Computed values

DFT-r2SCAN predicts that cubic Ca3B2N4 (space group Pm-3m, no. 221) (no spin) has an enthalpy of formation of -1.33 eV atom⁻¹. Measurements on Ca3B2N4 (phase not stated) find a formation enthalpy of -1062.1 kJ/mol (298 K, oxide melt solution calorimetry). DFT-PBEsol predicts that rhombohedral Ba4HfO6 (space group R-3c, no. 167) has an enthalpy of formation of -2.94 eV atom⁻¹. HSE06+D3 gives CaGa4(OH)2S4 (space group P-3m1) an enthalpy of formation of -1.23 eV atom⁻¹. r2SCAN+rVV10 gives ZnNiIn4Al4F30 (space group P-1) an enthalpy of formation of -3.10 eV atom⁻¹. DFT-r2SCAN gives tetragonal TiPt5Al (space group P4/mmm, no. 123) an enthalpy of formation of -0.90 eV atom⁻¹. r2SCANh predicts that trigonal Si37C35 (space group P3m1, no. 156) has an enthalpy of formation of -0.25 eV atom⁻¹. DFT-r2SCAN predicts that hexagonal Zr2GeN (space group P6_3/mmc, no. 194) has an enthalpy of formation of -1.28 eV atom⁻¹. r2SCAN+U predicts that trigonal K3NaNi4Si4O14 (space group P312, no. 149) has an enthalpy of formation of -2.29 eV atom⁻¹. DFT-r2SCAN gives trigonal Hf3TaTl2B6 (space group P3m1, no. 156) an enthalpy of formation of -0.69 eV atom⁻¹. r2SCAN+rVV10 predicts that Ba2Sr2O(O2)3 (space group Pmma) has an enthalpy of formation of -2.27 eV atom⁻¹. DFT-r2SCAN predicts that monoclinic Na2Li2Sr2CaSi2N6 (space group Cm, no. 8) has an enthalpy of formation of -0.92 eV atom⁻¹. DFT-r2SCAN gives TiB4 (space group P6/mmm) an enthalpy of formation of -0.33 eV atom⁻¹. DFT-r2SCAN predicts that KBa7In4Nb4O24 (space group P-43m) has an enthalpy of formation of -2.79 eV atom⁻¹. vdW-DF-cx predicts that hexagonal GeAs (space group P-6m2, no. 187) has an enthalpy of formation of 0.00 eV atom⁻¹. DFT-r2SCAN predicts that monoclinic EuB2O4 (space group P2_1/c, no. 14) has an enthalpy of formation of -2.88 eV atom⁻¹. r2SCAN+D4 gives AlTe3 (space group P-3m1) an enthalpy of formation of -0.20 eV atom⁻¹. r2SCAN+rVV10 predicts that trigonal Ti3C2Bi2 (space group P-3m1, no. 164) (no spin) has an enthalpy of formation of -0.70 eV atom⁻¹. r2SCAN+rVV10 predicts that orthorhombic CdZn3O4 (space group Pmn2_1, no. 31) has an enthalpy of formation of -1.54 eV atom⁻¹. r2SCAN+U gives monoclinic LaBiO3 (space group C2/m, no. 12) an enthalpy of formation of -2.60 eV atom⁻¹. DFT-HSE06 gives rhombohedral La31IrO48 (space group R-3, no. 148) an enthalpy of formation of -3.42 eV atom⁻¹. DFT-r2SCAN predicts that YCu4O8 (space group P-1) has an enthalpy of formation of -1.08 eV atom⁻¹. DFT-r2SCAN predicts that monoclinic AlNbO4 (space group C2/m, no. 12) has an enthalpy of formation of -3.09 eV atom⁻¹. DFT-r2SCAN gives orthorhombic BaCaCo2Si2 (space group Pmma, no. 51) an enthalpy of formation of -0.43 eV atom⁻¹. DFT-r2SCAN predicts that CaTiSiO5 (space group C2/c) has an enthalpy of formation of -3.32 eV atom⁻¹. Measurements on CaTiSiO5 (sphene) find a formation enthalpy of -3.3667 eV/atom (298 K). r2SCAN+rVV10 predicts that orthorhombic Ca3Cd2O5 (space group Immm, no. 71) has an enthalpy of formation of -2.51 eV atom⁻¹. DFT-r2SCAN gives Sc4RuPd3 (space group P4/mmm) an enthalpy of formation of -0.87 eV atom⁻¹. r2SCAN+U gives trigonal SrMnSeO6 (space group P312, no. 149) an enthalpy of formation of -1.83 eV atom⁻¹. DFT-r2SCAN predicts that LiHfIrSn (space group F-43m) has an enthalpy of formation of -0.81 eV atom⁻¹. DFT-r2SCAN predicts that cubic Mn32Co31 (space group Im-3m, no. 229) has an enthalpy of formation of -0.08 eV atom⁻¹. HSEsol predicts that triclinic NaGeSi12C12H9 (space group P1, no. 1) has an enthalpy of formation of -0.22 eV atom⁻¹. vdW-DF-cx predicts that rhombohedral SrIF (space group R-3m, no. 166) has an enthalpy of formation of -2.80 eV atom⁻¹. r2SCAN+U gives cubic Cs2LiCeF6 (space group Fm-3m, no. 225) an enthalpy of formation of -3.56 eV atom⁻¹.